First-principles data

r²SCAN gives Cl segregant at the N-terminated Cu(111)/TiN(111) coincidence interface (most energetically favourable site, 1 impurity atom per 0.66 nm², cell matching 4:3, misorientation 30°, strain on TiN -2.4%/-2.4%) (remark: an idealized interface, with no sites tried inside the TiN) a distance from the Cl solute to the nearest Cu atom of 2.28 Å, a distance from the Cl solute to the nearest N atom of 2.71 Å, an atoms-in-molecules (AIM) charge of the Cl solute atom of -0.58 e and a V_Vor(Cl solute) of 12.1 Å3.